Simulation summary

crystal	space group	case	functional	remark	result
NdSF	P4/nmm	S vacancy	HSE06	further charges may be stable; 4f levels left out	(+1/+2) level relative to the valence band maximum 2.06 eV; (+1/+2) level's depth below the conduction band minimum 0.10 eV; (0/+1) level relative to the valence band maximum 2.13 eV; (0/+1) level's depth below the conduction band minimum 0.02 eV
N2OSi2	Cmc21	complex of a carbon-on-nitrogen substitution and an aluminum-on-silicon substitution (C_{N}–Al_{Si})	HSE06	-	(−1/0) level relative to the valence band maximum 1.24 eV; (−1/0) level's depth below the conduction band minimum 5.37 eV; (−2/−1) level relative to the valence band maximum 3.82 eV; (−2/−1) level's depth below the conduction band minimum 2.78 eV
HfO2	Pca21	Al on Hf's site next to a vacancy of O	HSE06	-	(+1/+2) level relative to the valence band maximum 0.64 eV; (+1/+2) level's depth below the conduction band minimum 5.44 eV; (0/+1) level relative to the valence band maximum 4.12 eV; (0/+1) level's depth below the conduction band minimum 1.96 eV; (−1/0) level relative to the valence band maximum 4.42 eV; (−1/0) level's depth below the conduction band minimum 1.66 eV
Ga4HgSb4Te	R3m	nitrogen-on-tellurium substitution (N_{Te})	HSE06	-	(−1/0) level relative to the valence band maximum 0.02 eV; (−1/0) level's depth below the conduction band minimum 0.55 eV
rock salt MgO	-	oxygen monovacancy (V_{O})	r²SCAN with HSE06 band edges	further charges may be stable	(+1/+2) level relative to the valence band maximum 2.58 eV; (+1/+2) level's depth below the conduction band minimum 3.96 eV; (0/+1) level relative to the valence band maximum 3.92 eV; (0/+1) level's depth below the conduction band minimum 2.63 eV
CdCl3Rb	Pnma	native rubidium interstitial (Rb_{i})	r²SCAN+rVV10 with HSE06 band edges	further charges may be stable	(0/+1) level relative to the valence band maximum 4.05 eV; (0/+1) level's depth below the conduction band minimum 1.07 eV
orthorhombic MgSiN2	Pna21	interstitial H	r²SCAN with HSE06 band edges	-	(−1/+1) level relative to the valence band maximum 3.35 eV; (−1/+1) level's depth below the conduction band minimum 2.18 eV
zircon-type HfO4Si	-	complex of an oxygen monovacancy and a nitrogen-on-oxygen substitution (V_{O}–N_{O})	HSE06	-	(+2/+3) level relative to the valence band maximum 0.93 eV; (+2/+3) level's depth below the conduction band minimum 6.31 eV; (+1/+2) level relative to the valence band maximum 1.91 eV; (+1/+2) level's depth below the conduction band minimum 5.33 eV; (−1/+1) level relative to the valence band maximum 3.76 eV; (−1/+1) level's depth below the conduction band minimum 3.48 eV
Al4C2SSe	I-4	nitrogen-on-carbon substitution (N_{C}), site at 0 0 0, multiplicity 2, Wyckoff letter a	HSE06	-	(0/+1) level relative to the valence band maximum 2.24 eV; (0/+1) level's depth below the conduction band minimum 0.04 eV
pyrochlore-type O7Sc2Si2	-	antisite silicon on the scandium sublattice (Si_{Sc})	r²SCAN with HSE06 band edges	-	(0/+1) level relative to the valence band maximum 4.30 eV; (0/+1) level's depth below the conduction band minimum 1.37 eV; (−1/0) level relative to the valence band maximum 5.40 eV; (−1/0) level's depth below the conduction band minimum 0.28 eV
Ga3AlSb4	P-43m	Si on Ga's site	HSE06	-	(0/+1) level relative to the valence band maximum 1.05 eV; (0/+1) level's depth below the conduction band minimum 0.01 eV
CaAl2Si2-type As2BaCd2	-	hydrogen interstitial (H_{i})	DD-RSH-CAM	-	(−1/+1) level relative to the valence band maximum 0.65 eV; (−1/+1) level's depth below the conduction band minimum 0.38 eV